Compound & System & Method & Bader charge of Ru (ground state) [e] & Bader charge of Ru (with the core hole, counting its charge) [e] \\
\hline
Ru(0001) (clean surface) & surface Ru atom (bonded to 9 Ru, and to O of the adsorbate; level with the adsorbate-free surface's top heavy atom) beside intact adsorbed BuOH, θ = 0.99 nm⁻² & r2SCAN on r2SCAN+rVV10 geometries & 0.11 & -0.17 \\